Calculated properties

Compound	Space group	Case	Functional	Mean lateral strain ε_lat [%]
tetragonal RhCo₄Ga₅	P4/mmm	-0.5% uniaxial strain along [001]	DFT (PBEsol)	0.191
tetragonal Pt₅Ni₂	I4/mmm	+1.5% uniaxial strain along [110]	DFT (PBEsol)	-0.590
tetragonal Ba₆Bi₃N₂	I4/mmm	+1% uniaxial strain along [110]	r2SCAN meta-GGA	-0.251
tetragonal B₄P₃As	I-42m	-2% uniaxial strain along [001]	DFT (PBEsol)	0.417
hexagonal BN	P-6m2	+3% uniaxial strain along [1-100]	r²SCAN+rVV10	-0.290
InGa3Sb3As	R3m	-3% uniaxial strain along [11-20]	r2SCAN meta-GGA	0.690
Al2B6N5P3	P3m1	+2% uniaxial strain along [1-100]	r2SCAN meta-GGA	-0.565
ZrPtAl	P-62m	-2% uniaxial strain along [1-100]	r2SCAN meta-GGA	0.792
trigonal Ta₃Cr₂Mo₄	P-3m1	+0.75% uniaxial strain along [1-100]	r2SCAN meta-GGA	-0.258
Zr2Si	I4/mcm	-0.75% uniaxial strain along [001]	r2SCAN meta-GGA	0.179
Cd7HgS7Se	R3m	+2% uniaxial strain along [0001]	r2SCAN meta-GGA	-0.629
rhombohedral ordered K₀.₅Na₀.₅Sr₀.₅Ca₀.₅I₃	R3	+1% uniaxial strain along [11-20]	DFT (PBEsol)	-0.386